## AlN(0001) with 75% F coverage relative to the top-layer Al sites, surface Al atom (bonded to F and 3 N; 1.7 Å below the adsorbate-free surface's top heavy atom; one of 3 alike) beside intact adsorbed aniline, adsorption density 1.00 nm⁻²
r2SCAN ΔSCF on r2SCAN+rVV10 geometries results
remark: its lab check passed, but had no case like this; the slab has an unscreened polarization field; the slab's own field lowers the top's lines by roughly 0.55 eV against the substrate's; a bond of the surface opens
Al 2p3/2 binding energy shift relative to the substrate peak: -0.33 eV
initial-state part of BE(Al 2p3/2) − BE(substrate Al 2p3/2): -0.74 eV

## hydroxylated α-Al2O3(0001) surface with 15.3 bridging OH groups per nm², Al atom (in C4H13AlN; bonded to 2 H and N, and to 2 O of the surface) of the adsorbed product of the step O-H* + AlH3(NEtMe2) → O-AlH2(NEtMe2)* + H2, adsorption density 0.73 nm⁻²
HSE06 ΔSCF on r2SCAN+rVV10 geometries results
remark: not checked against measurements; the product may have lower forms
core-level Al 2p3/2 binding-energy shift (relative to Al bonded to 3 H and N in gaseous AlH3(NEtMe2)): -1.08 eV